Calculations on Rb4CeAc3S8 (space group R-3m) with HSE06 yield a calculated band gap of 3.32 eV.